{"formula": "Mo(110) (bare) vs. AlN(0001) (top Al atoms: 75% NH2, 25% NH3)", "case": "initial uptake of tricarbonyl(cycloheptatriene)molybdenum with no inhibitor, precursor pressure of 10 Pa", "xc": "transition-state theory on rev-vdW-DF2//r2SCAN+rVV10 (no better than guessing on published processes)", "remark": "this method missed its lab check on sticking probabilities; first steps on ideal surfaces, not a film's selectivity; this approach missed its lab check on selectivity; uptake on Mo(110) may be too high", "orders of magnitude by which uptake on Mo(110) is faster than on AlN at 150 °C": 20.1, "orders of magnitude by which uptake on Mo(110) is faster than on AlN at 250 °C": 17.2, "orders of magnitude by which uptake on Mo(110) is faster than on AlN at 350 °C": 15.2}